| formula | case | theory | remark | BE(Si 2p3/2) relative to E_vac of the surface prior to adsorption (single-line experimental calibration) [eV] | Si 2p3/2 CLS relative to the substrate component [eV] |
|---|---|---|---|---|---|
| bare Si(100), with buckled dimers (p(2×2)) | surface Si atom (bonded to 3 Si, and to S of the adsorbate; 0.2 Å below the adsorbate-free surface's top heavy atom) beside reacted H2S (split into SH (on Si) and H (on Si)), coverage 0.85 per nm² | PBEsol ΔSCF on r²SCAN+rVV10 geometries | its lab check passed, but had no case like this; other products may be lower | 104.64 | 0.30 |